DFT (LDA) run on yttrium bismuth oxide (Y2BiO2) in I4/mmm, #139 finished: density of states within about 0.2 eV of the Fermi level = 0.122 states/eV per atom
hybrid DFT (HSE06) run on Mg-Ir-Rh compound Mg6IrRh2 in P-3m1, #164 finished: density of states within about 0.2 eV of the Fermi level = 0.259 states/eV per atom
mBEEF run on tin telluride (Sn2Te3) in P-3m1, #164 finished: density of states within about 0.2 eV of the Fermi level = 0.449 states/eV per atom
r2SCAN+rVV10 run on W2TiSiC4 in P3m1, #156, +2% biaxial strain in (0001), no Poisson relaxation finished: density of states within about 0.2 eV of the Fermi level = 0.486 states/eV per atom